Hf3MnN (Cmcm) | PBEsol | Debye temperature derived from elastic moduli: 326.1 K
Zr2RhCo (Cmcm) | MACE-MPA-0 (machine-learned potential) | Debye temperature derived from elastic moduli: 280.2 K
rhombohedral Al12CuNb8Ni3 (R-3m) | PET-OMat-S (machine-learned potential) | Debye temperature derived from elastic moduli: 557.6 K
monoclinic Ni3Pt2Si2 (C2/m) | r2SCAN | Debye temperature derived from elastic moduli: 346.6 K
Zr5FePt2 (Pbam) | PBEsol | Debye temperature derived from elastic moduli: 198.9 K
orthorhombic Mo4TaW (Cmmm) | PBEsol | Debye temperature derived from elastic moduli: 409.5 K
trigonal Cd3MgSe3Te (P3m1) | PBEsol | Debye temperature derived from elastic moduli: 179.6 K
monoclinic AuBaSbSe3 (P2_1/m) | PBEsol | Debye temperature derived from elastic moduli: 171.5 K